Simulation summary

r2SCAN+rVV10 run on amorphous Ta₂O₅ surface bearing 4.7 OH groups per nm², reaction [C2H3O2]* + MoO2Cl2 → Cl* + [C2H3O2]MoO2Cl* at a full inhibitor layer of acetic acid (bound by AcOH + OH* → C2H3O2* + H2O; 3.9 per nm²), in-plane cell area 1.27 nm² (remark: not checked against measurements; in the adsorbed product the ligand only bridges to the surface; one patch of a glass that a learned potential made; the reference layer relaxed to a lower form; the slab has a lower form) finished: reaction energy to the adsorbed products, relative to the separated reactants = -0.92 eV
optB88-vdW//rev-vdW-DF2 run on B–H bond scission of BH* to B* + H* over Rh(211) (remark: not checked against measurements) finished: ΔrE for separately adsorbed species = -0.30 eV
r2SCAN+rVV10 run on amorphous SiO₂ surface bearing 4.1 OH groups per nm², reaction OctSH → C8H17S* + H* (by S-H scission, opening one of the surface's Si-O bonds; OctSH = 1-octanethiol), in-plane cell area 2.90 nm² (remark: not checked against measurements; one patch of a glass that a learned potential made; the slab has a lower form) finished: reaction energy to the adsorbed products relative to the separated reactants (annealed surface) = -0.36 eV
RPBE//r2SCAN+rVV10 run on pristine Ta(110), reaction MoCl5 → MoCl4* + Cl*, in-plane cell area 1.23 nm² (remark: not checked against measurements; the path is probably at a poor site) finished: reaction energy to the adsorbed products, relative to the separated reactants = -5.52 eV
rev-vdW-DF2 run on reaction MoCp2* → Mo(Cp)* + (Cp)* on Mo(111) (remark: this method puts whole depositions too far uphill) finished: ΔrE for separately adsorbed species = -0.63 eV
r2SCAN on r2SCAN+rVV10 geometries run on vitreous HfAl₂O₅, reaction Al-O + NH3 → Al-NH2 + H-O of one molecule with one Al-O bond, representative scissile bond of 1.82 Å, attacked Al center 5-fold coordinated by O, departing O 3-fold by Al, angled 98° and 132° from that bond (remark: the same calculation in r2SCAN+rVV10 missed its lab check on reaction energies; a learned potential made the glass; other bonds change too; the search is unsure in glasses with a metal; the attacked bond doesn't fully break) finished: net reaction energy E_rxn (reference: molecule in vacuum and empty glass matrix, negative values favorable) = 1.84 eV
rev-vdW-DF2 run on cleavage of adsorbed SiH₂Br into adsorbed SiH₂ and one Br adatom on the Si-terminated (021) face of TiSi₂ in the C49 structure (lattice constants ordered a < c < b) (remark: not checked against measurements) finished: ΔrE for separately adsorbed species = -0.42 eV
r2SCAN+rVV10 run on amorphous Al₂O₃ surface bearing 7.2 OH groups per nm², reaction CF3COOH → O2CCF3* + H*, in-plane cell area 1.11 nm² (remark: not checked against measurements; one patch of a glass that a learned potential made; other bonds change too; the product is barely a minimum; the slab has a lower form) finished: reaction energy to the adsorbed products, relative to the separated reactants = -1.34 eV